First-principles data

Q: What does GLLB-SC give for AlInGa2O6 (P-3m1) (ε_biax = +1% in the (0001) plane, all other strains zero)?
A: The calculated band gap Eg is 4.2 eV.